First-principles data

optB88-vdW run on HfSe2, sheet (remark: without LO-TO splitting) finished: highest phonon wavenumber at q = 0 (without LO–TO splitting) = 222 cm^-1
optB88-vdW run on double perovskite Cs2AgInBr6 [Fm-3m] (remark: without LO-TO splitting) finished: highest phonon wavenumber at q = 0 (without LO–TO splitting) = 166 cm^-1